Calculated properties

We ran optB88-vdW//rev-vdW-DF2 on the reaction cyclo[CCHCH2CH2CHCHCHCH]* → cyclo[CCHCH2CHCHCHCHCH]* + H* on Al/Cu-terminated θ-CuAl2(101) (remark: the same calculation in rev-vdW-DF2 missed its lab check; the barrier may be too low, as DFT didn't follow the whole path) and found that its activation energy (Ea) relative to the adsorbed reactant state is 1.40 eV.

We ran r2SCAN+rVV10//rev-vdW-DF2 on the reaction Cu(dmap)2(g) + 3 AlH(CH3)2(g) → CuAl(s) + 2 Al(CH3)3(g) + 2 Hdmap(g) + 1/2 H2(g) (Hdmap: 1-dimethylamino-2-propanol, dmap: 1-dimethylamino-2-propoxide) (remark: this method missed its lab check, putting depositions too far uphill) and found that its electronic energy of reaction is -3.35 eV, its ΔrG at 200 °C, pi = 1 bar for every gas is -3.40 eV, its ΔrG at 300 °C, pi = 1 bar for every gas is -3.46 eV and its ΔrG at 400 °C, pi = 1 bar for every gas is -3.52 eV.

When an O atom (bonded to 3 In; 2.98 Å from the defect) at an O vacancy with one H 2.0 Å away (charge -1; as H on metal; the missing O was bonded to 1 In, 1 Ga and 1 Zn; the metals nearest to the vacant site are Zn at 1.6 Å, Ga at 1.7 Å, In at 2.3 Å, Zn at 3.4 Å and In at 3.4 Å) in amorphous In-Ga-Zn-O (In:Ga:Zn = 5:1:6) is calculated with HSE06 on r2SCAN geometries (remark: such values missed their lab check; a learned potential made the glass; it may ionize in a larger cell; metals trap two of the electrons, and in HSE06 such forms are almost never as stable as charge +1; the sign means little, as η is near 1), the ¹⁷O C_Q is 3.66 MHz.

When the reaction H2O* + I* → HI* + OH* on Sc/Si-terminated ScSi(010) (axes c < a < b) is calculated with r2SCAN+rVV10//rev-vdW-DF2 (remark: not checked against measurements), the reaction energy relative to isolated adsorbed species, without coadsorbate interactions is 1.24 eV.

We ran B3LYP-D4/C-PCM on INT1 for H3PO4-aided hydrolysis of the Si–O bond in SiF3–OSiF3 (SiO2 cluster model) in water (3 further explicit waters, etchant at 1 mol/L, associative path; at this point: adduct) and found that its Si(central)–O(leaving) bond length is 1.659 Å.

We ran ωB97M-V/SMD//B3LYP-D4 on the first intermediate in the aqueous cleavage of the Si-O bond of SiF3-OSn(OH)3 (a cluster model of a silicate of Sn) by OH⁻ (3 further explicit waters, etchant at 1 mol/L, associative path; at this point: adduct) and found that its Wiberg index of the scissile Si–O bond to the leaving group is 0.78, its IAO charge on the central Si atom is 1.97 e and its IAO partial charge of the leaving oxygen atom is -1.05 e.

When an O atom (neighbours Ga at 1.81 Å (which has 4 O), Ga at 1.95 Å (5 O), Zn at 2.08 Å (5 O)) in amorphous In-Ga-Zn-O (In:Ga:Zn = 2:2:1) (defect-free, melt-quenched sample 6, broadened by 1 eV, energy scale aligned to the experimental peak of ZnO) is calculated with r2SCAN with half a core hole (remark: not checked against measurements; a learned potential made the glass), the maximum cross-section σ_max of the 1st of 2 O K-edge absorption peaks is 1.30 Mb and the cross section at the 2nd of 2 maxima in the O K-edge NEXAFS is 0.72 Mb.

When interstitial B at the coincidence interface of tetragonal MoSi2(110) with N-terminated WC-type TaN(0001) (one solute atom per 0.71 nm², matched at 4:9 surface cells, rotated by 0.1°, TaN strained by 2.8% and 2.5%) is calculated with RPBE (remark: the same calculation in r2SCAN missed its lab check; an idealized interface, with no sites tried inside the TaN; the fracture surfaces are metastable), the Rice-Wang strengthening energy per solute atom (positive = strengthening, negative = embrittling), solute remaining on the MoSi2 surface is 0.40 eV.

We ran DD-r2SCAN on the C-Ti pair (CSi–TiSi) in β-Si3N4 (spin-polarized, total moment 1 μB at charge state -1 and 0 μB at charge state -2, not the lowest-energy structure but a metastable one at charge state -1) (remark: the spin is unsure; a lower electronic state was found; such barriers missed their lab check, and real ones can be far lower) and found that its classical electron-capture energy barrier from the crossing of the configuration-coordinate curves, initial charge -1 is 1.00 eV, its Marcus barrier for electron capture in charge state -1 is 0.45 eV and its Marcus barrier for hole capture in charge state -2 is 1.13 eV.

We ran r2SCAN-D4//ωB97X-D3(BJ) on the gas-phase formation of BH(CH3)2 and GeH3CH3 from B(CH3)3 and GeH4 via ligand exchange (remark: not checked against measurements) and found that its H(products) − H(reactants) at 298 K is 27.1 kJ/mol.

We ran r2SCAN on r2SCAN+rVV10 geometries on a surface Ir atom (bonded to 9 Ir, and to N of the adsorbate; 0.1 Å above the adsorbate-free surface's top heavy atom; one of 2 alike) beside the adsorbed product of the step NH2* → NH* + H* (earlier: NH2 is adsorbed alone) on adsorbate-free Ir(111) (coverage = 0.98/nm2) (remark: the product may have lower forms) and found that its ground-state Bader charge of Ir is 0.15 e and its Bader charge of Ir with the core hole (hole charge included) is -0.01 e.

When the band of the antisymmetric deformation of CH3 bonded to N (the higher in wavenumber of 2 such; 3 modes per cell) at the reacting site after the step Si-H* + Hf(NEtMe)4 → Si-Hf(NEtMe)3* + HNEtMe on Si0.5Ge0.5(100)-(2×1), with one H on each dimer atom (1.2 nm² cell) is calculated with r2SCAN+rVV10 (remark: one random arrangement of the alloy; the product may have lower forms), the intensity-weighted band centre (harmonic) is 1497 1/cm and the harmonic vibrational frequency upon H-to-D isotopic substitution is 1072 1/cm.

We ran ωB97M-V/SMD//B3LYP-D4 on the aqueous cleavage of the Ge-Ge bond of GeH2(OH)-GeH3 (a cluster model of germanium) by HF2⁻ with NH4⁺ (3 further explicit waters, etchant at 1 mol/L, its parts already together, an alternative to the lowest path found, associative path) (remark: this method missed its lab check; rough, as a constrained structure stands in for a saddle; ωB97M-V's barriers for Ge and SiGe are far above those from measured etch rates) and found that its Gibbs free energy barrier at 25 °C (largest rise from the reactants or any preceding minimum) is 132.4 kJ/mol.

We ran DD-PBE0 on HSE06 geometries on the N-Sr pair (NO–SrHf) in ferroelectric orthorhombic HfO2 (charge 0, spin 1/2, on the O site with 3 Hf at a mean 2.10 Å, about C1 symmetry, nucleus: Hf with 7 O at 2.02 to 2.34 Å, 2.97 Å from the atom with the most spin) (remark: the electron may be partly the host's own) and found that its spin density integrated over the atom's Voronoi cell is 0.008 electrons.

When a C atom (bonded to 3 C; 3.8 Å above the adsorbate-free surface's top heavy atom) of intact adsorbed Mg(EtCp)2 on hydroxylated α-Al2O3(0001), with 15.3 bridging OH per nm² (coverage 0.73 per nm²) is calculated with r2SCAN on r2SCAN+rVV10 geometries (remark: partly dissociated, with a bond stretched by over 18%), the ground-state Bader charge of C is -0.10 e, the Bader charge of C with the core hole (hole charge included) is -1.23 e and the core-hole-induced increase in the adsorbate's Bader electron count (overestimates CT) is 0.09.

When Li migration by the vacancy mechanism in RuTi (Pm-3m) (on Ru's site, paired with a vacancy of Ru) is calculated with optB86b-vdW on r2SCAN geometries (remark: the same calculation in r2SCAN missed its lab check; an upper bound), the activation energy of diffusion at a fixed vacancy concentration is 4.00 eV.